Computed values

At the r2SCAN+U level, Co1 Ga2 O6 Pt1 (No. 166) shows a net magnetic moment μ of 0.00 μB per atom.

At the r2SCAN level, Ni1 V3 Y2 (No. 5) shows a shear elastic modulus of 17 GPa and a modulus of elasticity in tension of 46 GPa.